Computed values

(010) TiGeO₄ surface (Cmmm), 12.9 Å slab / LDA+U / ionization potential: 7.91 eV
Zr₂SnGeO₈ (P2/m) / rSCAN (remark: doubtful: it includes the strain energy of another functional's geometry) / excess enthalpy over a mechanical mixture of P2/m Sn₃GeO₈ and P2/m Zr₃GeO₈: 9.884 meV per atom
Mg2AuCd (Fm-3m), (110) surface, 7.1 Å film / MACE-MPA-0 (machine-learned potential) / surface formation energy: 0.57 J m-2
GeSn2N4 (P21/m), (010) surface, 6.6 Å film / RPBE / theoretical band-gap energy: 0.46 eV
enargite-type Cu₃PS₄, neutral antisite Cu on the P sublattice, supercell size: 32 atoms, reference: pure elements / PET-OMat-S (machine-learned potential) / formation energy E_f: 1.15 eV
Zr3Ga2 (P4/mbm), (100) surface, 10.9 Å film / RPBE / near-Fermi-level density of states (DOS, window half-width ≈ 0.2 eV): 1.268 states/eV per atom
Ga2Al4As2PSb3 (Pm) / PW91 / harmonic average of the effective mass of holes over crystal directions: 0.164 m0
Zr₂Sn₂S₅Se₃, 2D sheet / PBE+SOC (remark: doubtful: it includes the strain energy of another functional's geometry) / formation energy from the elements: -0.88 eV per atom
AlVC2 (P63mc) / DFT-PBEsol / formation energy from the elements: 0.16 eV per atom
(110) RuPt₄ surface (I4/mmm), 7.8 Å slab / PET-MAD-S 1.6 (machine-learned potential) / surface formation energy: 2.15 J m-2
MgSn₃O₄ (Cm), 2D sheet, 1-layer / PBE+D3(BJ) / average nearest-neighbour interatomic distance: 2.106 Å / geometric thickness (center to center of the outermost atoms): 8.361 Å / lattice parameter a: 4.324 Å / cell parameter along the b axis: 5.241 Å
Rh₃IrO₈ (C2/m), neutral vacant O site (site 3 of 3), supercell size: 24 atoms, reference: pure elements / optB88-vdW (remark: doubtful: it includes the strain energy of another functional's geometry) / formation energy E_f: 3.04 eV